crystal & symmetry & case & theory & remark & result \\
\hline
intermetallic Ni$_2$Al$_3$ & #164 & O at a vacancy of Ni near Ni on Al's site, replacing one 1a Al atom & RPBE + defect scattering theory & not checked against measurements; it's magnetic in only some functionals & direction-averaged residual resistivity per atomic percent in the dilute limit 40.3 μΩ cm per at.% \\
Al2Sc & Fd-3m & interstitial O next to a vacancy of Sc & LAK + defect scattering theory & not checked against measurements & specific residual resistivity (dilute limit) 44.5 μΩ cm per at.% \\
intermetallic AuAl & #11 & C at a vacancy of Au near Au on Al's site, replacing one 2e Al atom whose nearest neighbor is Au at 2.61 Å, cell with β = 92° & PBEsol + defect scattering theory & not checked against measurements; may depend on the cell's size & direction-averaged residual resistivity per atomic percent in the dilute limit 33.8 μΩ cm per at.% \\
intermetallic Cu$_3$Al & #59 & Al vacancy defect neighboring a C interstitial defect, with the a axis shorter than b & RPBE + defect scattering theory & not checked against measurements; only metastable, as the same atoms are lower as a pair; another form has nearly the same energy & direction-averaged residual resistivity per atomic percent in the dilute limit 11.3 μΩ cm per at.% \\
nickel monosilicide & #62 & one excess S atom, having taken the site of one Ni, which it pushed off & r2SCAN + defect scattering theory & not checked against measurements; a host atom left its site as it relaxed; another form may be the real one; another form has nearly the same energy & direction-averaged residual resistivity per atomic percent in the dilute limit 36.2 μΩ cm per at.%; a-axis residual resistivity per atomic percent in the dilute limit 31.1 μΩ cm per at.%; b-axis residual resistivity per atomic percent in the dilute limit 33.6 μΩ cm per at.%; c-axis residual resistivity per atomic percent in the dilute limit 44.0 μΩ cm per at.% \\
zirconium monosilicide & #63 & Zr vacancy defect neighboring an O interstitial defect & LAK + defect scattering theory & not checked against measurements & direction-averaged residual resistivity per atomic percent in the dilute limit 73.4 μΩ cm per at.% \\
Al3Ta & I4/mmm & interstitial N next to a vacancy of Al, vacancy on the 4d Al site, D022 structure & r2SCAN + defect scattering theory & not checked against measurements; only the initial slope, as a whole at.% may add far less; spin-orbit coupling would change it & direction-averaged residual resistivity per atomic percent in the dilute limit 232 μΩ cm per at.%; a-axis residual resistivity per atomic percent in the dilute limit 258 μΩ cm per at.%; c-axis residual resistivity per atomic percent in the dilute limit 178 μΩ cm per at.% \\
intermetallic Al$_5$Mo & #167 & Mo vacancy defect neighboring a N interstitial defect & PBEsol + defect scattering theory & not checked against measurements; probably only metastable against splitting into two defects & direction-averaged residual resistivity per atomic percent in the dilute limit 84.4 μΩ cm per at.% \\
intermetallic ZrAl & #63 & O at a vacancy of Al near Al on Zr's site & LAK + defect scattering theory & not checked against measurements; may depend on the cell's size & direction-averaged residual resistivity per atomic percent in the dilute limit 78.2 μΩ cm per at.% \\
intermetallic CuAl & #12 & N at a vacancy of Cu near Cu on Al's site, replacing one 2d Al atom, cell with β = 125° & r2SCAN + defect scattering theory & not checked against measurements; probably only metastable against splitting into two defects & direction-averaged residual resistivity per atomic percent in the dilute limit 25.8 μΩ cm per at.%; a-axis residual resistivity per atomic percent in the dilute limit 34.1 μΩ cm per at.%; b-axis residual resistivity per atomic percent in the dilute limit 19.8 μΩ cm per at.%; c-axis residual resistivity per atomic percent in the dilute limit 22.1 μΩ cm per at.% \\